Calculated properties

HSE06@PBE gives the germanium-III (001) surface (10.5-Å-thick slab passivated with hydrogen) a theoretical smallest direct gap of 1.846 eV.

DFT (PBE) gives the L10 FeNi (110) surface (7.0 Å thick film) a work function of 4.58 eV.

DFT (PBEsol) predicts that the (001) surface of TiCu2 [Cmcm] (4.4 Å film) has a density of states within about 0.2 eV of the Fermi level of 0.801 states/eV per atom.

DFT (PBEsol) predicts that Mo_Cr (next to 4 Cr and 4 Si) in cubic Cr3Si (trichromium silicide) [#225] (1 in every 24 substituted) (remark: doubtful) has a net spin moment of the cell of 6.284 μB.